Calculated properties

DFT-HSE06 predicts that Be on Hf's site in monoclinic HfO2 [P21/c] (charge -1, spin 1/2, about C1 symmetry, nucleus: Hf with 7 O at 2.03 to 2.20 Å, 2.19 Å from the atom with the most spin) (remark: this charge is never the stable one) has a spin-up minus spin-down electron count in the atom's Voronoi cell of -0.013 electrons, a Ns↑ − Ns↓ in the atom's PAW sphere of -0.001 electrons, a p-projected spin magnetization within the atom's PAW sphere of -0.001 electrons and an atomic d spin population ρd (PAW sphere) of -0.013 electrons.
DD-PBE0 on HSE06 geometries predicts that La substituting for Hf complexed with W substituting for Hf in hafnium zirconate [Pc, No. 7] (polar orthorhombic phase, Hf and Zr in alternate (001) planes, charge -1, spin 1, about C1 symmetry, nucleus: W with 7 O at 2.02 to 2.19 Å, part of the defect and with the most spin) has a spin-up minus spin-down electron count in the atom's Voronoi cell of 1.497 electrons.
DFT-HSE06 gives Se on Si's site next to Te on Si's site in diamond cubic Si [Fd-3m] (charge +1, spin 1/2, about C3v symmetry, nucleus: Si with 4 Si at 2.36 Å, 5.81 Å from the atom with the most spin, mean of 6 alike) (remark: probably depends on the cell's size; sensitive to the k-mesh) a spin-up minus spin-down electron count in the atom's Voronoi cell of 0.007 electrons, a Ns↑ − Ns↓ in the atom's PAW sphere of 0.002 electrons and a p-projected spin magnetization within the atom's PAW sphere of 0.001 electrons.
r2SCAN on HSE06 geometries gives B substituting for Si complexed with Cl substituting for C in 4H-carborundum [P63mc, No. 186] (4H polytype, charge -1, spin 1/2, on the hexagonal site of C and the quasi-cubic site of Si, about C1 symmetry, nucleus: C with 4 Si at 1.88 to 1.89 Å, 4.42 Å from the atom with the most spin) a spin-up minus spin-down electron count in the atom's Voronoi cell of 0.016 electrons.
r2SCAN on HSE06 geometries predicts that Re substituting for Si in β-trisilicon tetranitride (charge 0, spin 1/2, about Cs symmetry, nucleus: Si with 4 N at 1.72 to 1.73 Å, 5.28 Å from the atom with the most spin, mean of 2 alike) has a spin-up minus spin-down electron count in the atom's Voronoi cell of 0.001 electrons.